Simulation summary

crystal; space group; system; functional; volume change (at 12% compressive strain) [%]; volume change (at 14% compressive strain) [%]; volume change (at 16% compressive strain) [%]; volume change (at 18% compressive strain) [%]; volume change (at 19.4% compressive strain) [%]; volume change (at 20% compressive strain) [%]
cubic Si; Fd3̄m; in compression along [111], other stresses relaxed; r2SCAN meta-GGA; -7.6; -8.9; -10.3; -11.6; -12.4; -12.8